crystal; symmetry; system; method; remark; result
chlorine-terminated silicon (100) in the 2×1 reconstruction (one Cl at each end of every dimer); -; one impact of a neutral 50 eV Ar atom, incident at 30° from the normal, on a line that passes 1.19 Å from Cl 1.9 Å above the top and 1.03 Å from Si 1.2 Å below the top, slab at 0 K, at the moment of the greatest force on the projectile; RPBE on r²SCAN geometries; "not checked against measurements; one trajectory, not a mean"; potential energy (relative to the slab at rest and the projectile far away) 12.49 eV
AlTiN2; I4_1/amd; He_i migration, in the fastest direction, along [001], under 1 bar of He, as if the solution stayed dilute and no compound formed; r²SCAN + harmonic transition-state theory; not checked against measurements; "log10 of the permeability in atoms/(m s) (100 °C) -58.7; log10 of the permeability in atoms/(m s) (400 °C) -25.4; log10 of the permeability in atoms/(m s) (800 °C) -10.0"
rhombohedral perovskite AlLaO3; -; complex formed by a silicon-on-aluminum substitution and a hydrogen interstitial, charge 0, atom: Si with 6 O at 1.72 to 1.84 Å, part of the defect; PBEsol ΔSCF on r²SCAN geometries; "such values missed their lab check; the frozen core may make Si's shifts 10 to 20% too large"; core-level Si 2p binding-energy shift (relative to Si on Al's site at charge +1) -0.33 eV
MnP-type NiSi with Ti substituted on Si sites at the (101) twin boundary; -; one solute atom per 1.01 nm²; RPBE; "not checked against measurements; the fracture surfaces are metastable"; Rice-Wang change in the work of separation per solute atom (negative if embrittling) (solute left where the cleavage finds it) 0.35 eV
silanol-terminated SiO2(101) in the α-cristobalite structure, α_OH = 4.9 OH/nm² (single silanols only); -; "reaction O-V(NMe2)3* + H2O + H2O → O-V(NMe2)2(OH)* + HNMe2 + H2O (co-reactant's ligand exchange; following O-H* + V(NMe2)4 → O-V(NMe2)3* + HNMe2; the grafted V is bonded to one O of the surface), 1.63 nm² cell"; ωB97M-V//r²SCAN+rVV10 with a CCSD(T) cluster correction; "not checked against measurements; the reference surface isn't in its lowest form; the reference surface relaxed to a lower form"; "co-adsorption energy of both molecules before reaction (negative if bound) -0.51 eV; reaction energy (from the separated reactants to the separated products) 0.03 eV; reaction energy (from the separated reactants to the adsorbed products, before desorption) -1.12 eV; desorption energy of both gaseous products 1.15 eV"
clean (111)B surface of GaAs with 2×2 reconstruction; -; reaction Si2H6(g) → SiH3* + SiH3* (dissociative adsorption) at two atoms of one trimer (bare As and bare As), 1.66 nm² cell; RPBE//r²SCAN+rVV10; not checked against measurements; "adsorption energy before reaction (negative if bound) 0.36 eV; reaction energy (from the separated reactants to the product) 0.54 eV"
TaN(100) (cubic, clean, distorted); -; "surface Ta atom (bonded to 5 N, and to Zn and C of the adsorbate; 0.6 Å below the adsorbate-free surface's top heavy atom; one of 2 alike) beside intact adsorbed ZnEt2, coverage 0.65 per nm²"; r²SCAN on r²SCAN+rVV10 geometries; "the thin slab distorts; the surface is metastable, as it has a lower form"; "Bader charge of Ta (ground state) 1.71 e; Bader charge of Ta (with the core hole, counting its charge) 1.20 e"
amorphous In-Zn oxide (In:Zn = 2:1); -; "In atom (bonded to 6 O; to 5 O without the defect; 3.68 Å from the defect) at interstitial H (charge -1; as H on metal; nearest metals In at 1.9 Å, In at 1.9 Å, In at 2.5 Å, In at 3.1 Å and In at 3.4 Å)"; r2SCAN meta-GGA; "such values missed their lab check, which had only other elements; a learned potential made the glass; the structure isn't a minimum in HSE06; usually not the lowest form at this charge; includes a lasting rearrangement of the glass; the sign means little, as η is near 1"; "quadrupole coupling C_Q of ¹¹⁵In -128 MHz; field-gradient asymmetry η 0.94"
monoclinic ZrO2; -; titanium-on-zirconium substitution, charge -1, spin 1/2, about C1 symmetry, nucleus: Zr with 7 O at 2.08 to 2.27 Å, 3.45 Å from the atom with the most spin; PBEsol on HSE06 geometries; "hardly checked against measurements for such a metal; the isotropic part is numerically unsure by about 3 MHz; the isotropic part lacks core polarization"; isotropic ⁹¹Zr hyperfine coupling a -5.23 MHz
2H-MoTe2 (P63/mmc) with F on 6.25% of the Te sites (1.6×10²¹ cm⁻³); -; bulk layered crystal, periodic array of neutral dopants, at the undoped r2SCAN+rVV10 lattice, site symmetry 3m, no spin-orbit coupling; r²SCAN on r²SCAN+rVV10 geometries; "not checked against measurements; another form is close in energy, and other methods may prefer it"; "magnetic moment per dopant 0.70 μB; magnetic moment on F 0.00 μB; magnetic moment on F's neighbors 0.64 μB"
CHC(O)CC(O)O(ads) → CHC(O)CCO(ads) + O(ads) on the Ir(100) surface; -; -; harmonic transition-state theory on r²SCAN+rVV10//rev-vdW-DF2; the same calculation in rev-vdW-DF2 missed its lab check on barriers; "log10 of the forward rate constant in s⁻¹ (200 °C) 6.4; log10 of the forward rate constant in s⁻¹ (300 °C) 7.6; log10 of the forward rate constant in s⁻¹ (400 °C) 8.4; log10 of the backward rate constant in s⁻¹ (300 °C, per site at unit coverages) 10.3"
α-GaN; -; complex formed by a tin-on-gallium substitution and a gallium-site vacancy, in its lowest form at each charge; HSE06 hybrid DFT; not checked against measurements; "transition level above valence band (0/-1) 1.56 eV; pressure coefficient of the transition level's height above the valence band (0/-1) -2 meV/GPa; pressure coefficient of the transition level's depth below the conduction band (0/-1) 40 meV/GPa"
HfF4(100) with an extra HfF4 formula unit; -; reaction HfBr3* + F* + SiBr4(g) → HfBr4* + SiFBr3(g) at the added Hf atom (originally bonded to 6 F), 1.52 nm² cell; rev-vdW-DF2//r²SCAN+rVV10; "not checked against measurements; a state may be metastable"; reaction energy of the ligand's uptake -0.09 eV
zincblende ZnS; -; chromium-on-zinc substitution, net spin 3 μB at charge +1 and 4 μB at charge 0; HSE06 hybrid DFT; such values missed their lab check; "emission width at 0 K (electron capture at charge +1) 0.26 eV; emission width at 0 K (hole capture at charge 0) 0.25 eV"
CH3OH* dissociation to CH3O* + H* on the Ti5Si3(0001) surface exposing both Si and Ti; -; -; r²SCAN+rVV10//rev-vdW-DF2; "not checked against measurements; run without spin, with rev-vdW-DF2's change with spin added; the program warned about an electronic state"; reaction energy (each species adsorbed separately) -3.02 eV
bare β-Si3N4(0001); -; reaction Ti(NMe2)4 → Ti(NMe2)3* + NMe2* (dissociative adsorption), 1.50 nm² cell; HSE06-D3(BJ)//r²SCAN+rVV10; -; "theoretical gap of the thin slab with its surface states (before the step) 3.77 eV; highest occupied level of the slab (before the step, relative to vacuum) -6.76 eV; lowest unoccupied level of the slab (before the step, relative to vacuum) -3.00 eV; theoretical gap of the thin slab with its surface states (at the transition state) 1.72 eV"
amorphous In-Ga-Zn oxide (In:Ga:Zn = 5:1:6); -; "O atom (neighbours Ga at 1.87 Å (which has 3 O), Zn at 1.92 Å (4 O), Zn at 2.04 Å (5 O), In at 2.43 Å (6 O); 2.78 Å from the defect) at an O vacancy holding one H (charge 0; as H on metal; the missing O was bonded to 1 In, 1 Ga and 1 Zn; nearest metals Zn at 1.7 Å, Ga at 1.8 Å, In at 2.3 Å, Zn at 3.4 Å and Zn at 3.5 Å)"; r2SCAN meta-GGA; "not checked against measurements; a learned potential made the glass; it may ionize in a larger cell; this form is never the stable one in HSE06"; "isotropic ¹⁷O hyperfine coupling -35.1 MHz; principal ¹⁷O hyperfine value (smallest in size) -24.2 MHz; principal ¹⁷O hyperfine value (middle in size) -24.4 MHz; principal ¹⁷O hyperfine value (largest in size) -56.7 MHz"
solid AlCe(OtBu)7; -; molecular crystal, space group R3, 1 formula unit per primitive cell; rev-vdW-DF2; -; "density 1.259 g/cm³; lattice constant a 15.387 Å; lattice constant c 13.103 Å; lowest optical phonon wavenumber at Γ 21 cm-1"
CoSi; P213; Br trapped at a vacancy of Si, Br next to 7 Co and 6 Si; r2SCAN meta-GGA; "not checked against measurements; the small cell strains the interstitial, raising its energy"; "binding energy of interstitial Br to the vacancy (positive if they attract, without zero-point energy) 8.21 eV; binding energy of interstitial Br to the vacancy (positive if they attract, with zero-point energy) 8.22 eV"
initially clean Al(110) with 8.9 Br atoms added per nm²; -; recoil ejection of AlBr2 from the surface, kick along the outward normal to the group AlBr2 as a whole, which has 2 Al-Br bonds to the surface and whose Al lies 1.16 Å below the highest atom, 0.90 nm² cell at 0 K, one trajectory after a recoil of 2.983 eV, the departing fragment being the kicked atoms with any ligands that hung on them, less any that have broken away; r²SCAN molecular dynamics; -; "magnetic moment within the departing fragment's atomic spheres (at 31.23 fs) 0.00 μB; magnetic moment within the departing fragment's atomic spheres (at 66.3 fs) 0.00 μB; magnetic moment within the departing fragment's atomic spheres (at 128.63 fs) 0.00 μB"
SrTiO3 in non-crystalline form; -; reaction Sr-O + H2 → Sr-H + H-O of one molecule with one Sr-O bond, at one 2.48 Å bond picked as typical, with the attacked Sr bonded to 6 O, and the leaving O to 1 Ti and 3 Sr at angles of 99°, 110° and 149° to the bond, with the molecule beside it, before it reacts; r²SCAN+rVV10; "a learned potential made the glass; other bonds change too"; "Bader charge of the attacked Sr 1.62 e; Bader charge of the leaving O -1.31 e; Bader charge of the molecule's attacking H -0.02 e; Bader charge of the transferred H -0.03 e"
a shorted capacitor of polar (Pca21) Hf0.5Zr0.5O2 (001) between Mo(110) electrodes; -; 8 cation planes thick, ordered alloy, bcc Mo strained to fit the film, single domain, polarization counted from cubic fluorite, with In in place of all the outermost cations and 1/2 O removed for each outermost cation at its top interface, polarized toward the top interface; PBEsol on r²SCAN+rVV10 geometries; "the same calculation in HSE06 missed its lab check; an interface reacted"; "electron barrier (interface that the polarization points away from) 1.46 eV; electron barrier (interface that the polarization points toward) 2.02 eV; hole barrier (interface that the polarization points away from) 2.60 eV; hole barrier (interface that the polarization points toward) 2.03 eV"
zincblende GaP; F-43m; complex formed by an oxygen-on-phosphorus substitution and a silicon-on-gallium substitution, charge 0, Cs symmetry, local vibrational mode: the 3rd highest of 6; RPBE at r²SCAN's lattice; -; harmonic wavenumber (64-site cell, one k-point) 436 cm-1
SiH3Cl adsorbed on Si-terminated MnP-type RhSi(011) (axes b < a < c) precovered with 4.4 CH2CHCH2 per nm²; -; 1.58 nm² cell; r²SCAN+rVV10//rev-vdW-DF2; "the same calculation in rev-vdW-DF2 missed its lab check on clean surfaces; an adsorbed state may be short-lived; it binds differently on the clean surface"; change in adsorption energy from the clean surface (positive if weaker) 0.34 eV
antipolar orthorhombic (Pbca) ZrO2 doped with 6.25 cat.% La, charge-compensated by oxygen vacancies on 1.56% of the O sites; -; clamped to the polar phase's (111) plane at -2% biaxial strain, in its own lowest orientation, one quasi-random Zr30La2O63 cell; HSE06 on r²SCAN+rVV10 geometries; not checked against measurements; theoretical band gap (counting any defect levels) 4.87 eV
germanium (100)-(2×1) with a single iodine on each dimer atom; -; etch step (*Ge)2(*GeI)GeI + Br(g) → (*Ge)2GeIBr + *GeI• (Br• breaking the Ge-Ge dimer bond), 1.28 nm² cell; r²SCAN+rVV10; "not checked against measurements; a ligand bridges two atoms, which the equation doesn't show; its electronic state is in doubt; without the halogen atom's spin-orbit coupling"; reaction energy (from the separated reactants to the product) -0.52 eV
ferroelectric TaLiO3; R3c; gold-on-tantalum substitution; DD-RSH-CAM; a further charge may be stable; lowest stable charge -4 e
C; Fd-3m; complex formed by a substitutional nitrogen atom and a substitutional nitrogen atom, charge +1, spin 1/2, about D3d symmetry, nucleus: C with 4 C at 1.53 to 1.55 Å, 2.51 Å from the atom with the most spin, mean of 12 alike; PBEsol on HSE06 geometries; -; "isotropic ¹³C hyperfine coupling a 4.44 MHz; axial ¹³C hyperfine coupling b (A∥ = a + 2b) 0.84 MHz; net spin on the atom (in its Voronoi cell) 0.004 electrons"
the aqueous cleavage of the Si-O bond of Si(SiH3)3-OH (a cluster model of silicon) by water (helped by H3PO4); -; 3 further explicit waters, etchant at 1 mol/L, direct path with no adduct; PBE0-D3(BJ)/SMD//B3LYP-D4; this method missed its lab check; "Gibbs energy of the reactant complex relative to the separated reactants (25 °C) 9.6 kJ/mol; Gibbs energy of the transition state relative to the separated reactants (Si-O forms, Si-O breaks and 2 H transfers, 25 °C) 77.5 kJ/mol; Gibbs energy of the product complex relative to the separated reactants (25 °C) 11.9 kJ/mol"
monoclinic HfO2(010) between TiN(001) electrodes with 7.5 more O per nm²; -; "N atom (bonded to 6 Ti at 2.08 to 2.25 Å; 2.8 Å from the defect's centre; 4.4 Å into the electrode from the electrode's other outer plane) at an N vacancy (4.4 Å into the electrode from the electrode's outer plane) in a stack"; PBEsol ΔSCF on r²SCAN geometries; "atoms' shifts narrowly missed their lab check; one small model of the interface"; "core-level N 1s binding-energy shift (relative to the same atom without the defect) -0.04 eV; initial-state part of the N 1s shift (relative to the same atom without the defect) -0.05 eV; final-state (screening) part of the N 1s shift (relative to the same atom without the defect) 0.01 eV"
Ta2C; P-3m1; osmium interstitial; PBEsol on r²SCAN geometries; "not checked against measurements; a lower, disordered structure isn't counted"; solution energy (against bulk Os) 6.99 eV
the reaction Pt(CH3)2(CO)2* → Pt(CH3)2(CO)* + CO* on Si-terminated PtSi(011) (axes b < a < c) precovered with 5.7 I per nm²; -; 1.58 nm² cell; harmonic transition-state theory on optB88-vdW//rev-vdW-DF2; "the same calculation in rev-vdW-DF2 missed its lab check on clean surfaces' barriers; the surface itself rearranges; the barrier may be too high, as the path starts above the reactants' lowest state; no saddle was found on the path; may be too fast, as any rise to the separated fragments isn't counted"; "log10 of the forward rate constant in s⁻¹ (200 °C) 4.8; log10 of the forward rate constant in s⁻¹ (300 °C) 6.6; log10 of the forward rate constant in s⁻¹ (400 °C) 7.9"